First-principles data

Cu$_8$GaSiGe (Imm2) | r2SCAN | theoretical VBM–CBM gap: 0.00 eV
In$_5$Ga$_2$P$_6$As (P1), neutral $\mathrm{V_{Ga}}$ defect (next to 2 As and 2 P), supercell of 28 atoms | HSE06 | theoretical largest eigenvalue gap in the neighborhood of the Fermi level: 0.245 eV | theoretical highest occupied to lowest unoccupied eigenvalue gap: 0.000 eV
Au9In3BiSb2 (R3) | r2SCAN (remark: doubtful: the cell and its end members may not have kept one structure) | formation energy referenced to the P3m1 phases of Au$_3$InBi and Au$_3$InSb: -2.066 meV per atom
In3AlSb2As2 (Amm2) | PBEsol | theoretical VBM–CBM gap: 0.00 eV
MnAl$_2$(010) surface (Fddd), 7.9-Å-thick slab | PBEsol | workfunction: 4.77 eV
Hf$_4$Al$_2$S (P$\bar{1}$) | PET-OMAD-S (machine-learned potential) (remark: doubtful: it relaxed to a cell whose proportions differ from the given one's by over 8%) | volume per atom: 18.8 Å³/atom
HfAu$_8$ (I4/mmm) | r2SCAN | enthalpy of formation: -0.19 eV/atom
AlCu(010) surface (P2$_1$/m), 8.0-Å-thick slab | MS-PBEl (remark: doubtful: it includes the strain energy of another functional's geometry) | surface formation energy: 1.42 J m-2
D022 NbPd$_3$ (I4/mmm), $\mathrm{Na_{Pd}}$ defect (site 1 of 2), 1 out of 27 | r2SCAN | density of states N(E) averaged over approximately E$_F$ ± 0.4 eV: 0.494 states/eV per atom
Sc$_2$Ge$_2$Se$_5$(010) surface (Cm), 8.2-Å-thick slab | HSE06 | average nearest-neighbor distance ⟨d$_{NN}$⟩: 2.572 Å | extent of the slab's atomic coordinates along the surface normal: 6.561 Å | shortest nearest-neighbor distance: 2.491 Å
B2 ScPd, neutral $\mathrm{V_{Sc}}$ defect, Sc-rich limit, 32-atom supercell | MACE-MPA-0 (machine-learned potential) | energy of formation: 2.20 eV
FeSi-type PdAl, $\mathrm{Na_{Pd}}$ defect, 1 out of 16 | MACE-MPA-0 (machine-learned potential) | substitution energy E$_{sub}$: 2.93 eV
Au$_2$In$_2$SnBi(11$\bar{2}$0) surface (R3m), 6.9-Å-thick slab | HSEsol | workfunction: 4.34 eV
TaIr$_8$(110) surface (I4/mmm), 11.6-Å-thick slab | PBEsol | theoretical VBM–CBM gap: 0.00 eV
cubic CaAuBi(110) surface, 4.8-Å-thick slab | r2SCAN+SOC | E$_{vac}$ − E$_{VBM}$: 3.36 eV
Mg$_2$Pd$_5$P$_2$ (P4/mmm), $\mathrm{Ag_{Pd}}$ defect (14-fold site), 1 out of 20 | r2SCAN+SOC | density of states N(E) averaged over approximately E$_F$ ± 0.4 eV: 0.218 states/eV per atom